First-principles data

| crystal | symmetry | method | volume [Å³/atom] |
|---|---|---|---|
| ErCu4Ag | F-43m | r²SCAN | 14.5 |